DFT results

DFT-PBEsol predicts that 4H-zinc sulfide (#186) (input structure: variant 2 in space group P63mc) has a ΔE relative to P63mc (form 1) of 0.54 meV atom⁻¹.